crystal  space group  method  cell volume per atom [Å³/atom]
Zn$_4$CdS$_2$Te$_3$  Cm  PBEsol  25
Ni$_7$Fe$_5$  C2/m  PBEsol  11
PtCoLa$_2$Ge$_4$  Amm2  PBEsol  20
AlBiB$_2$O$_6$  C2  SevenNet-0 (machine-learned potential)  15